Simulation summary

When CH₃C adsorbed on Pt(111) (periodic surface cell of 1.29 square nanometres) is calculated with RPBE//rev-vdW-DF2, the ΔEf per adsorbate at 9.3 nm^-2 vs. CH₄(g) and H₂(g), mean is 2.68 eV, the ΔEf per adsorbate at 10.1 nm^-2 vs. CH₄(g) and H₂(g), mean is 2.86 eV and the ΔEf per adsorbate at 10.9 nm^-2 vs. CH₄(g) and H₂(g), mean is 3.04 eV.
We ran harmonic transition-state theory on optB88-vdW//rev-vdW-DF2 on the reaction MoF₅* + B* → MoF₄* + BF* on Mo(110) precovered with 23.2 B per nm² (periodic surface cell of 1.12 square nanometres) (remark: the same calculation in rev-vdW-DF2 missed its lab check on clean surfaces' barriers; an adsorbed state may be short-lived; a ligand has nearly left the adsorbed molecule; the barrier may be too high, as the path starts above the reactants' lowest state; only an estimate, as no saddle converged) and found that its log10 kb (s⁻¹ per site, unit coverages) at 300 °C is -10.4.